{"compound": "α-cristobalite SiO2(101) with a single-silanol density of 4.9 nm⁻²", "system": "band of the Si-O stretch of OH bonded to Si (2 modes per cell) at the reacting site before the step Hf-O-H* + SiCl4 → Hf-O-SiCl3* + HCl (earlier: HfCl4 binds at O-H and loses Cl as HCl, then H2O replaces the grafted group's Cl with OH, releasing HCl (three times)), in-plane cell area of 1.6 nm²", "method": "rev-vdW-DF2", "remark": "not checked against measurements", "infrared intensity I⊥ (per cell, field perpendicular to the surface plane) [km/mol]": 100}